crystal & symmetry & system & method & remark & result \\
\hline
monoclinic Th$_{2}$NaK$_{3}$O$_{6}$ & C2/c, monoclinic & point defect Th$_\text{Na}$, in the growth that favours it most & r2SCAN with HSE06 band edges & - & formation energy (E$_{F}$ = E$_{g}$/2) 0.51 eV \\
tetragonal NiSi$_{3}$P$_{4}$ & I-42m, tetragonal & (001) surface, terminated by 2 P, with 2 Si beneath, from the bulk band edges & HSE & - & electron affinity 4.5 eV \\
tetragonal praseodymium oxybromide & P4/nmm, tetragonal & point defect Zr$_\text{Pr}$ & HSE & 4f levels left out & (+1/0) thermodynamic transition level above the valence band edge 4.04 eV; (+1/0) thermodynamic transition level below the conduction band edge 1.49 eV; (0/-1) thermodynamic transition level above the valence band edge 5.46 eV; (0/-1) thermodynamic transition level below the conduction band edge 0.07 eV \\
monoclinic Sn$_{2}$Zn$_{2}$AsP$_{3}$ & C2, monoclinic & - & r²SCAN & - & E$_{f}$ -0.3 eV atom⁻¹ \\
monoclinic hafnium dioxide & P2$_{1}$/c, monoclinic & N$_\text{O}$–C$_\text{O}$ & PBE0 & C_O–N_O(+7) may not be converged; the host may rearrange around C_O–N_O(+5); a level of C_O–N_O may be missing & (+7/+5) thermodynamic transition level above the valence band edge 0.61 eV \\
CuCoO3 & R-3 & (0001) surface, ending in Cu over 3 O & r2SCAN+U & - & atom-projected moment m of the Cu atoms closest to the surface 0.68 μB \\
ZnBe2S3 & Fdd2 & (100) surface, ending in S over ZnBe2S, from the bulk band edges & r²SCAN & - & ionisation energy 6.5 eV \\
diamond cubic silicon & - & Bi$_\text{Si}$–Au$_\text{Si}$ & r²SCAN & at or just beyond a band edge in HSE06 & (+2/+1) thermodynamic transition level above the valence band edge -0.15 eV; (-1/-2) thermodynamic transition level above the valence band edge 0.93 eV \\